Q: What does DFT-r2SCAN give for WSi2 on Si(110), with segregated Al?
A: The interface energy per unit area is 1.55 J m⁻².

Q: What does r2SCAN with HSE06 band edges give for AlGaAs<sub>2</sub>(110) contacted by Ti<sub>5</sub>Si<sub>3</sub> (remark: this method failed a lab check: a barrier's change between two contacts on one III–V crystal; this method failed a lab check: a barrier's change between two nitrides or other such compounds on Si or Ge)?
A: The Schottky barrier to the conduction band is 0.68 eV and the Schottky barrier to the valence band is 1.06 eV.

Q: What does r2SCAN+rVV10 give for I41/amd HfSiO4(110) on Fm-3m TiC(100) (remark: this method missed its lab check)?
A: The out-of-plane high-frequency dielectric constant of the film is 3.67.

Task: estimate the DFT-r2SCAN result for Zn_Ga substitutional defect at the interface between Pd(001) and GaN(0001) (1.42×10¹⁴ per cm²) (remark: the cell has a built-in field; a lone dopant may differ; an idealized interface; this method failed its lab check on Si and Ge).
Answer: n-type Schottky barrier height 1.43 eV and Schottky barrier height for holes 0.92 eV

Task: estimate the r2SCAN+rVV10 result for tetragonal ZnGa<sub>2</sub>S<sub>4</sub>(100) on an orthorhombic Rh<sub>2</sub>O<sub>3</sub>(100) substrate.
Answer: separation work 1.00 J m⁻², minimum distance across the interface d<sub>min</sub> 2.21 Å and dipole-induced potential shift at the interface 1.74 eV

Q: What does r2SCAN+rVV10 give for P6/mmm YSi2(10-10) on I-4 ZnAl2Se4(001)?
A: The minimum distance across the interface d<sub>min</sub> is 2.46 Å and the dipole-induced potential shift at the interface is -1.10 eV.

Task: estimate the r2SCAN+rVV10 result for monoclinic Nb<sub>6</sub>C<sub>5</sub>(110) on a monoclinic GeS<sub>2</sub>(001) substrate.
Answer: minimum distance across the interface d<sub>min</sub> 2.13 Å and dipole-induced potential shift at the interface -1.85 eV

Task: estimate the r2SCAN+rVV10 with HSE06 band edges result for the cubic SrTiO<sub>3</sub>(110)/rhombohedral BiFeO<sub>3</sub>(11-20) interface.
Answer: barrier height for holes going from SrTiO<sub>3</sub> to BiFeO<sub>3</sub> -0.36 eV and barrier height for electrons going from BiFeO<sub>3</sub> to SrTiO<sub>3</sub> -0.40 eV
As measured, the interface of SrTiO3 with BiFeO3 has a valence band offset of 1 eV (BiFeO3's edge is the higher).

Task: estimate the r2SCAN+rVV10 result for AuCu3-type TmIn<sub>3</sub>(110) on a cubic Gd<sub>2</sub>O<sub>3</sub>(110) substrate.
Answer: minimum distance across the interface d<sub>min</sub> 2.08 Å and dipole-induced potential shift at the interface 2.03 eV

Q: What does r2SCAN with HSE06 band edges give for crystalline MoW on amorphous HfO2 with 4.5 O/nm² between them (remark: a learned potential made the glass; doubtful)?
A: The Schottky barrier to the valence band is 3.875 eV.

Task: estimate the r2SCAN+rVV10 result for P63/mmc Ti2AlN(0001) on Cm B4C(010).
Answer: minimum distance across the interface d<sub>min</sub> 1.98 Å

Q: What does DFT-r2SCAN give for an amorphous La<sub>0.7</sub>Ta<sub>0.3</sub>O<sub>1.8</sub>/InP gate stack (remark: a learned potential made the glass; this method failed its lab check)?
A: The mass density of the insulator is 6.672 g/cm^3 and the ε<sub>∞</sub> of the gate dielectric is 4.055.